- one N atom replacing one O atom in amorphous In-Ga-Zn oxide (In:Ga:Zn atomic ratio 4:2:3), at an O site originally bonded to Ga at 1.89 Å, Ga at 1.92 Å, In at 2.29 Å, In at 2.30 Å, Fermi level at the conduction band minimum, against ½N2 and ½O2: DD-PBE0 (remark: a learned potential made the glass; not checked against measurements, and a related check on crystals missed; a single hole may be bound too weakly; one site in one model) formation energy of the defect in the 0 charge state 4.49 eV